At the DFT-PBEsol level, MgMn₂P₂ (space group P3̄m1, no. 164) shows a lowest optical phonon at the zone centre (negative if imaginary) of 171.6 cm⁻¹.
According to CHGNet 0.3.0+D3(BJ) (machine-learned potential), Cs2SeI4 (space group I4/mmm) (-1.2% biaxial strain in the (001) plane) has an energy relative to the unstrained cell of 0.425 meV/atom and a mean in-plane stress, positive in tension of -0.087 GPa.